compound & symmetry & system & theory & computed VBM–CBM gap [eV] & experimental value \\
\hline
TaNi$_{5}$ & Cmmm & - & vdW-DF3-opt1 & 0.00 & - \\
InPd$_2$Ce & P6$_3$/mmc & - & HSE12s & 0.00 & band gap 0 eV (a metal, no gap) \\
Tl5BiSe4 & C2/m & - & LDA & 0.39 & - \\
MnC2O6 & R-3 & ultrathin sheet, 1-layer slab & PBEsol+SOC & 1.52 & - \\
CaPb$_{2}$Br$_{6}$ & C2/m & ultrathin sheet, 1 ML & sX-LDA & 3.70 & - \\
Pd$_{6}$ZnIn$_{5}$ & C2/m & (010) facet, 13.7 Å thin film & r2SCAN & 0.00 & - \\
CaLa$_{2}$O$_{2}$ & I4/mmm & (100) facet, 8.2 Å thin film & HSE12 & 0.00 & - \\
ordered Ca$_{2}$AgIn$_{0.5}$Ga$_{0.5}$ & R$\bar{3}$m & - & TASK & 0.00 & - \\